Calculated properties

breaking of the Zr-O bond in a cluster model of ZrO2, Zr(OH)3-OZr(OH)3, on reaction with OH⁻ in the aqueous phase, 1 M etchant, no further explicit water, hydrolysis by ωB97M-V/SMD//B3LYP-D4 (remark: this method missed its lab check; includes the metal's uptake of water; the metal may hold too few waters; with so few waters the separated reactants lie too high, so the etchant seems too reactive; forms with a further bridge, which can be much lower, were left out) -> electronic energy of the reactant complex relative to the separated reactants -132.1 kJ/mol, electronic energy of the transition state relative to the separated reactants (Zr-O breaks) -61.2 kJ/mol, electronic energy of the product complex relative to the separated reactants -61.4 kJ/mol
an O vacancy near the interface of amorphous La2O3 on amorphous SiO2, 6.0 Å into the amorphous SiO2 from interface 1, at a site bonded to 2 Si by HSE06 (remark: one site in one model; a metastable level; this method missed its lab check) -> transition level above valence band of amorphous La2O3 (+2/+1) 0.67 eV, transition level below conduction band of amorphous La2O3 (+2/+1) 4.06 eV, transition level above valence band of amorphous SiO2 (+2/+1) 2.66 eV, transition level below conduction band of amorphous SiO2 (+2/+1) 4.81 eV, transition level above valence band of amorphous La2O3 (-1/-2) 4.32 eV, transition level below conduction band of amorphous La2O3 (-1/-2) 0.41 eV
zinc-blende ZnSe, C incorporated on the Zn sublattice (C(Zn)), uncharged by r2SCAN -> displacement of C from the lattice site 0.00 Å
the reaction ScI3* → ScI2* + I* on Al/Sc-terminated Al3Sc(111) precovered with 16.4 Al per nm², 1.16 nm² cell by RPBE//rev-vdW-DF2 (remark: the barrier may be too high, as the path starts above the reactants' lowest state; the saddle has no imaginary mode on a rigid slab; the surface itself rearranges; the saddle is mainly another motion than the bond's breaking) -> energy of the transition state relative to the gas-phase reactant -1.33 eV, energy of the transition state less that on the clean surface, both relative to the gas 0.22 eV
Si0.5Ge0.5(100)-(2×1):H (one H per dimer atom), etch step (*Ge)(*Si)(*SiH)GeF + HF(g) + H2O(g) → (*Ge)(*Si)GeF2 + *SiH2 + H2O(g) (HF breaking the Ge-Si dimer bond, with H2O as the proton's relay), initial Ge coordination: F 1.77, Si 2.40, Si 2.46, Ge 2.44 Å, 2.46 Å bond broken, cell area 1.22 nm² by RPBE//r2SCAN+rVV10 (remark: r2SCAN+rVV10 missed its lab check on barriers; one random arrangement of the alloy) -> activation barrier (from the adsorbed state) 1.76 eV, transition-state energy (relative to the separated reactants) 1.33 eV, reverse barrier (from the adsorbed products) 1.55 eV
the gas-phase dissociative ionization e⁻ + GaCl(NEt2) → Ga(NEt2)⁺ + Cl + 2 e⁻ by CCSD(T)//ωB97X-D3(BJ) (remark: not checked against measurements) -> thermochemical threshold energy at 0 K 9.81 eV
N_O near the a-HfO2/a-In2O3 interface, z = 0.6 Å into amorphous In2O3, with z = 0 at interface 1 by TASK (remark: one site in one model; a metastable level in HSE06; the glass itself may hold the carrier; includes a wider rearrangement of the stack; the same calculation in HSE06 missed its lab check) -> transition level above valence band of amorphous In2O3 (+4/+3) 1.26 eV, transition level above valence band of amorphous In2O3 (+3/+2) 1.50 eV, transition level above valence band of amorphous In2O3 (+1/0) 0.82 eV
α-cristobalite SiO2(101) with a single-silanol surface concentration of 4.9 × 10¹⁴ cm⁻², reaction O-SiHCl2* + N2O → O-SiCl2(OH)* + N2 (oxidant's insertion; following O-H* + SiHCl3 → O-SiHCl2* + HCl; the grafted Si is bonded to one O of the surface), cell area 1.63 nm² by r2SCAN+rVV10 -> length of the new Si-O bond in the product 1.61 Å, length of the new H-O bond in the product 0.96 Å